## Rb2MnCl4 (I4/mmm, no. 139)
r2SCAN+rVV10 results
electron effective mass: 8.09 m₀

## KSnSb (R3m, no. 160)
r2SCAN+rVV10 results
electron effective mass: 0.29 m₀

## Cd2SbI (P4_12_12, no. 92)
r2SCAN+rVV10 results
electron effective mass: 0.14 m₀

## Ac2ZnGeO6 (Fm-3m, no. 225)
r2SCAN results
electron effective mass: 0.30 m₀

## NaGaO2 (I-42d, no. 122)
r2SCAN results
electron effective mass: 0.37 m₀

## Cs2MnSnCl6 (P4/mbm, no. 127)
r2SCAN+rVV10 results
electron effective mass: 0.70 m₀

## Hg7Br4 (C2/m)
r2SCAN+D4 results
electron effective mass: 0.29 m₀

## NaSbSe2 (C2/c, no. 15)
r2SCAN results
electron effective mass: 0.31 m₀

## orthorhombic Ca2Si (Pnma, no. 62)
r2SCAN results
electron effective mass: 0.30 m₀

## CsAuIBr2 (I4/mmm)
r2SCAN+rVV10 results
electron effective mass: 0.24 m₀

## YInS3 (R3m, no. 160)
r2SCAN+rVV10 results
electron effective mass: 0.26 m₀

## LaGaN2 (I-42d)
r2SCAN results
electron effective mass: 0.66 m₀

## BaHfN2 (P4/nmm, no. 129)
r2SCAN results
electron effective mass: 0.33 m₀

## InAlTeO6 (R3, no. 146)
r2SCAN results
electron effective mass: 0.36 m₀

## ThTaN3 (Pm-3m)
r2SCAN+rVV10 results
electron effective mass: 0.22 m₀

## LaIn2I5 (Amm2, no. 38)
r2SCAN results
electron effective mass: 3.69 m₀